Compound  Symmetry  Functional  Bulk modulus K [GPa]
Sr₂SeS  No. 166  r2SCAN+rVV10  50
Sc₆O  No. 162  PBEsol  72
Ca₂ScNbO₆  No. 14  r2SCAN  166
Hf₂CoCuGe₂  No. 156  r2SCAN  155
Sn₇W₈TcO₃₂  No. 5  r2SCAN  68
SrCu3Se3  R-3  r2SCAN  54
ScPd  No. 221  r2SCAN  122
LaMn₂B₆  No. 71  r2SCAN  192
YCu₃Te₃  No. 148  r2SCAN+rVV10  56
Ti₂CuN  No. 63  r2SCAN  182
Cu₃Mo₂O₈(OH)₂  No. 2  r2SCAN+U  40
Pb₂SnO₆  No. 15  r2SCAN  124
Ti₂CdN  No. 194  r2SCAN  142
defect chalcopyrite zinc thiogallate  -  r2SCAN+rVV10  54
LaAlGe2O7  P21/c  r2SCAN  142
BaEuN₂  No. 12  r2SCAN+rVV10  48
Pd₄Au₃Al  No. 139  r2SCAN  170
HoB  No. 63  r2SCAN+D4  75
AgPN₂  No. 122  r2SCAN+rVV10  204
Ba₂BiF₂  No. 139  r2SCAN  39
Pr5UN6  C2/m  r2SCAN+rVV10  153
Cu15Mg8Ge8MoTe32  I-4  r2SCAN+rVV10  51
Pd₂BiTe  No. 187  r2SCAN  103
Y₂RuZn₄  No. 129  r2SCAN  99